{"compound": "monoclinic ZrO2", "space_group": "P2_1/c", "system": "substitutional Al impurity at the Zr site neighboring a substitutional Cl impurity at the O site, charge -1, spin 1/2, on the O site with 3 Zr at a mean 2.09 Å, about C1 symmetry, nucleus: Cl with 1 Al at 2.33 Å and 2 Zr at 2.52 to 2.53 Å, part of the defect, 2.52 Å from the atom with the most spin", "method": "DD-PBE0 on HSE06 geometries", "remark": "the isotropic part lacks core polarization", "³⁵Cl isotropic HFCC [MHz]": -0.42, "anisotropic ³⁵Cl hyperfine parameter b (A∥ = a + 2b) [MHz]": 0.59}